First-principles data

Mo(110)-(2×1)-O (θ = 1/2, 3-fold hollow sites), surface Mo atom (bonded to 2 O and 10 Mo, and to Cl of the adsorbate; 1.1 Å below the adsorbate-free surface's top heavy atom; one of 2 alike) beside intact adsorbed WCl5, adsorption density 0.89 nm⁻²
functional: r2SCAN on r2SCAN+rVV10 geometries
remark: partly dissociated, with a bond stretched by over 18%; at best metastable, as a reacted form is lower
Bader atomic charge q(Mo) in the electronic ground state: 0.69 e
initial-state Mo 3d5/2 CLS range over like atoms (max − min): 0.06 eV